{"formula": "Sr2ScAlS5", "sg": "Cmc21, #36", "xc": "r2SCAN", "bandgap pressure coefficient αP [meV/GPa]": -55.2, "calculated slope of Eg versus the natural logarithm of volume [eV]": 2.81, "calculated logarithmic volume derivative of the minimum direct bandgap [eV]": 2.41, "modulus of hydrostatic compression [GPa]": 50.9}
{"formula": "Cs2P", "sg": "P-1, #2", "xc": "r2SCAN+rVV10", "shortest P–P distance [Å]": 2.19, "shortest Cs–P distance [Å]": 3.46}
{"formula": "K2MgMo2O8·2H2O", "sg": "P-1, #2", "xc": "r2SCAN", "second-order elastic constant C11 [GPa]": 90.2, "second-order elastic constant C12 [GPa]": 27.2, "second-order elastic constant C13 [GPa]": 13.0, "second-order elastic constant C22 [GPa]": 70.1, "second-order elastic constant C23 [GPa]": 18.8, "second-order elastic constant C33 [GPa]": 71.0}
{"formula": "V2CoRh3", "sg": "Cmmm, #65", "xc": "r2SCAN", "Curie point temperature [K]": 522, "magnetic transition temperature from mean-field theory (MFT) [K]": 703, "Weiss temperature θW [K]": -655, "bandwidth of the spin-wave dispersion [meV]": 485}